Calculations on an isolated Hf adatom at the B-type step (triangular microfacet) on Ag(111) with r2SCAN+rVV10 (remark: this method missed its lab check on metal adatoms; the adatom is metastable, as it's lower once it enters or rearranges the surface) yield an adsorption energy at the step foot, relative to the free atom (negative = bound) of -4.379 eV. With rev-vdW-DF2, we obtain for a B monomer on bare GaN(101̄0) (remark: the same calculation in r2SCAN+rVV10 missed its lab check on barriers; the adatom is metastable, as it's lower once it enters or rearranges the surface; it may sink or react before it hops) an activation energy for adatom hopping along the easiest direction of 1.187 eV and a hopping diffusion barrier along the second easiest direction of 3.475 eV.